With r2SCAN, we obtain for O_i at the I2 fault lying in the (0001) plane in Hf (P63/mmc) a distance from O to its nearest atom (on the lowest site in the fault) of 2.225 Å, a distance from O to its nearest atom (far from the fault) of 2.249 Å and a relaxation volume (far from the fault) of 2.6 Å³.